DFT results

atomic C on the Si-terminated C49-TiSi2(021) surface, axes a < c < b, 1.2 C atoms/nm², most stable site | rev-vdW-DF2 (remark: the real surface would probably be partly covered by its own adatoms) | Δr_max (host atoms) 0.16 Å | E_strain(host) 0.21 eV
transition state for diffusion of F into the Al-terminated θ-CuAl2(001) surface, weakest-bound atom of a 5.5 atoms/nm² F adlayer (4 per supercell), between its preferred adsorption site and its preferred subsurface site in the top 2.15 Å, others still adsorbed | rev-vdW-DF2 (remark: the saddle leads to a state with another adatom moved) | largest shift in a host atom's position caused by all fluorine atoms in the cell 0.77 Å | elastic energy stored in the cell's host lattice by all its fluorine atoms 1.20 eV
the transition state for diffusion of F into the Si-terminated tetragonal MoSi2(112) surface, the most weakly bound atom of an adsorbed layer of 4.8 F atoms/nm² (4 per cell), with the others left on the surface, between its most stable site on the surface and that up to 2.15 Å deep | rev-vdW-DF2 (remark: the highest saddle may be that of a move along the surface; the saddle leads to a state with a displaced host atom) | largest shift in a host atom's position caused by all fluorine atoms in the cell 2.80 Å | elastic energy stored in the cell's host lattice by all its fluorine atoms 3.46 eV
TS geometry for migration of atomic silicon into Pd(111), θ = 1.7 Si atoms nm⁻², between the preferred surface site and the preferred subsurface site 2.15–4.3 Å deep | rev-vdW-DF2 (remark: the saddle leads to a state with a displaced host atom) | Δr_max (host atoms) 1.69 Å | E_strain(host) 3.38 eV
N adatom on the Si-terminated IrSi(011) surface, axes b < a < c, the most weakly bound atom of an adsorbed layer of 5.1 N atoms/nm² (4 per cell), with the others left on the surface, most stable site | rev-vdW-DF2 (remark: the layer reconstructs the surface, and other reconstructions may be lower; metastable, as a structure with two adatoms bonded lies lower) | largest shift in a host atom's position caused by all nitrogen atoms in the cell 1.38 Å | elastic energy stored in the cell's host lattice by all its nitrogen atoms 4.04 eV
transition state for diffusion of F into the Al-terminated γ-TiAl(110) surface, indices of the four-atom cell, the most weakly bound atom of an adsorbed layer of 4.4 F atoms/nm² (3 per cell), with the others left on the surface, between its most stable site on the surface and that up to 2.15 Å deep | rev-vdW-DF2 (remark: the saddle leads to a state with another adatom moved) | largest shift in a host atom's position caused by all fluorine atoms in the cell 0.66 Å | elastic energy stored in the cell's host lattice by all its fluorine atoms 1.69 eV
F_ad on CoSi2(110) (mixed Co/Si termination), fluorine coverage of 1.2 nm⁻², most stable position | rev-vdW-DF2 | Δr_max (host atoms) 0.16 Å | E_strain(host) 0.12 eV
atomic B on the ferromagnetic Ni(100) surface, boron coverage of 1.8 nm⁻², most stable position | rev-vdW-DF2 | Δr_max (host atoms) 0.13 Å | E_strain(host) 0.20 eV